Computed values

K3VO4(100) surface [I-42m], 8.3 Å film by r²SCAN → surface energy 0.48 J/m2